With r²SCAN+rVV10, we obtain for the reaction O-SiMe3* + O3 → O-SiMe2(OOOMe)* (oxidant's insertion; following O-H* + SiMe3(NMe2) → O-SiMe3* + HNMe2; the grafted Si is bonded to one O of the surface) on α-cristobalite SiO2(101) terminated by 4.9 non-geminal single silanol groups per nm² (1.63 nm² simulation cell) a Si-O bond length of the newly formed bond in the product of 1.69 angstrom and a C-O bond length of the newly formed bond in the product of 1.43 angstrom. Calculations on the etch step (*Si)2(*SiH)Si(OCH3) + H2O(g) → (*Si)2Si(OCH3)(OH) + *SiH2 (H2O breaking the Si-Si dimer bond) on Si(100)(2×1) with two H atoms per dimer (one on each Si) (lateral cell size: 1.18 nm²) with r²SCAN+rVV10 yield a length of the newly formed Si–O bond in the product of 1.65 angstrom and a length of the newly formed Si–H bond in the product of 1.48 angstrom. Calculations on the reaction NH2* + PhCOOH → C7H5O2* + NH3 (PhCOOH = benzoic acid) on amorphous Si3N4 with 4.3 NH2 and 4.3 NH per 100 Å² of surface (1.16 nm² periodic slab model) with r²SCAN+rVV10 (remark: its edge-sharing tetrahedra may be unusually reactive; one patch of a glass that a learned potential made; the slab has a lower form) yield a length of the new Si-O bond in the product of 1.67 angstrom. With r²SCAN+rVV10, we obtain for the reaction O-H* + SiMe2(nBu)(NMe2) → O-SiMe2(nBu)* + HNMe2 (SiMe2(nBu)(NMe2) = butyl(dimethylamino)dimethylsilane) on non-crystalline Al2O3 with 7.2 surface OH groups per square nanometer (2.22 nm² periodic slab model) (remark: one patch of a glass that a learned potential made; the slab has a lower form) a length of the new Si-O bond in the product of 1.69 angstrom.